tetragonal CeRu4Sn6 (space group I-42m); HSE06; calculated smallest direct gap 0.353 eV
InGaSSe (space group P2/m), (100) face, film 14.2 angstroms in thickness; PBEsol; work function 5.22 eV
LaIrSbO<sub>6</sub> (space group P312); HSEsol; net magnetic moment 0.11 μB per atom
BaLaAu<sub>2</sub>Zn<sub>2</sub> (space group P-3m1); TM; density of states within about 0.4 eV of the Fermi level 0.773 states/eV per atom
ScInGaN3 (space group Cc), Cd substituting for Sc, 1 in 6; r2SCAN+D3(BJ); substitution energy 6.13 eV
Pb<sub>5</sub>Sn<sub>2</sub>Se<sub>2</sub>Te<sub>5</sub> (space group Cm), substitutional bismuth impurity at the lead site (site 2 of 5), site fraction 1/15; r2SCAN; substitution energy 1.32 eV
ZrNi<sub>5</sub>B<sub>2</sub> (space group Immm), (100) face, film 8.4 angstroms in thickness; HSE06; calculated band gap 0.00 eV
Ga<sub>7</sub>Te<sub>10</sub> (space group R32), substitutional lead impurity at the tellurium site (site 1 of 5), site fraction 1/20; PBEsol; substitution energy 1.63 eV
TiPdTe<sub>4</sub> (space group P-3m1); r2SCAN+rVV10; density of states within about 0.4 eV of the Fermi level 0.589 states/eV per atom
CuZrBr<sub>6</sub> (space group C2), neutral zirconium-site vacancy, 32-atom supercell, elemental reference states; r2SCAN+D3(BJ); formation energy 9.84 eV
CaAg<sub>2</sub>In<sub>2</sub> (space group Fmmm); r2SCAN; density of states within about 0.4 eV of the Fermi level 0.413 states/eV per atom
BaNiCu<sub>2</sub> (space group R3m), (11-20) face, film 6.3 angstroms in thickness; HSE06; work function 2.85 eV